Calculated properties

Calculations on Cs2NiF5 (space group P4/mmm) with r²SCAN+rVV10 yield a ΔE_f of -2.65 eV per atom.
With r2SCAN meta-GGA, we obtain for Ca1 Cd1 O2 (space group #123) a ΔE_f of -2.27 eV per atom.
With r²SCAN+rVV10, we obtain for C22 F14 (space group #12) a ΔE_f of -0.62 eV per atom.
With WC, we obtain for Ag2 As1 F5 O1 (space group #44) (remark: doubtful: it includes the strain energy of another functional's geometry) a ΔE_f of -1.37 eV per atom.
Calculations on Ag1 Ta1 (space group #123) with RPA@r²SCAN yield a ΔE_f of 0.42 eV per atom.
With SevenNet-0 (machine-learned potential), we obtain for Mn1 Ni2 (space group #8) a ΔE_f of -0.07 eV per atom.
With DFT (PBEsol), we obtain for Ba2 Ca1 O9 Ru3 (space group #166) a ΔE_f of -1.88 eV per atom.
With DFT (PBEsol), we obtain for Ba2NiLi3Si2 (space group P3m1) a ΔE_f of -0.27 eV per atom.
With MACE-MPA-0 (machine-learned potential), we obtain for SnHgZn2S4 (space group I-42m) a ΔE_f of -0.42 eV per atom.
Calculations on Mn1 S6 V2 (space group #12) with DFT-LDA (remark: doubtful: it includes the strain energy of another functional's geometry) yield a ΔE_f of -0.93 eV per atom.
Calculations on Ag3 Mg5 (space group #65) with r2SCAN meta-GGA yield a ΔE_f of -0.16 eV per atom.
With r²SCAN+D3(BJ), we obtain for Nb2 Re1 S4 Se2 (space group #156) (remark: doubtful: it includes the strain energy of another functional's geometry) a ΔE_f of -0.92 eV per atom.
With PET-OMat-S (machine-learned potential), we obtain for Co1 Cu3 Pt4 (space group #139) a ΔE_f of -0.11 eV per atom.
Calculations on Cd2 Ta3 (space group #139) with MACE-MPA-0 (machine-learned potential) (remark: doubtful: it relaxed to a cell whose proportions differ from the given one's by over 8%) yield a ΔE_f of 0.18 eV per atom.
Calculations on Ni6 Si1 Ta1 (space group #123) with r2SCAN meta-GGA yield a ΔE_f of -0.36 eV per atom.
Calculations on C14H4Se12 (space group P21) with r²SCAN+D4 (remark: doubtful: it includes the strain energy of another functional's geometry) yield a ΔE_f of 0.46 eV per atom.
Calculations on Au2 Cd1 Ge1 Se3 Te1 (space group #8) with DFT-LDA (remark: doubtful: it includes the strain energy of another functional's geometry) yield a ΔE_f of -0.09 eV per atom.
With r2SCAN meta-GGA, we obtain for Co2 Cu1 Pt1 (space group #99) a ΔE_f of -0.02 eV per atom.
With SG4, we obtain for Ag8 Bi1 In3 (space group #160) a ΔE_f of 0.00 eV per atom.
Calculations on As1 At3 P2 Sr6 (space group #12) (ordering with C2/m symmetry, 33% of pairs unlike) with optPBE-vdW (remark: doubtful: it includes the strain energy of another functional's geometry) yield a ΔE_f of -1.53 eV per atom.
With optB88-vdW, we obtain for As2 Ca1 Cu6 (space group #123) (remark: doubtful: it includes the strain energy of another functional's geometry) a ΔE_f of -0.22 eV per atom.
With r2SCAN meta-GGA, we obtain for Fe1 La2 O6 Zn1 (space group #148) a ΔE_f of -2.72 eV per atom.
With DFT-LDA, we obtain for C6H9N3Se2 (space group P21) (remark: doubtful: it includes the strain energy of another functional's geometry) a ΔE_f of -0.13 eV per atom.
With DFT (PBEsol), we obtain for Al3 La2 Lu1 O9 (space group #156) a ΔE_f of -2.83 eV per atom.
Calculations on Si2 Te3 (space group #162) with TM (remark: doubtful: it includes the strain energy of another functional's geometry) yield a ΔE_f of -0.02 eV per atom. In experiments on Si2 Te3 (P-31c), the formation enthalpy is -18.3 kcal/mol, or -0.159 eV/atom (mass spectrometry of vapour).
Calculations on As4 B1 In3 (space group #44) with DFT (PBEsol) yield a ΔE_f of 0.25 eV per atom.
With vdW-DF-C09, we obtain for ordered Ir₃Sn₀.₅Ge₀.₅ (space group #125) (remark: doubtful: it includes the strain energy of another functional's geometry) a ΔE_f of 0.02 eV per atom.
Calculations on Al1 Mg2 Zn1 (space group #1) with r2SCAN meta-GGA yield a ΔE_f of -0.04 eV per atom.
With MACE-MPA-0 (machine-learned potential), we obtain for ScRh4In3 (space group R-3m) a ΔE_f of -0.65 eV per atom.
With rVV10, we obtain for Mo2Se3Te (space group Cm) a ΔE_f of -0.40 eV per atom.
With DFT (PBEsol), we obtain for Ni3 Pd4 Sn2 (space group #12) a ΔE_f of -0.31 eV per atom.
With RPA@r²SCAN, we obtain for Mg2LaSi2 (space group P4/mmm) a ΔE_f of -0.49 eV per atom.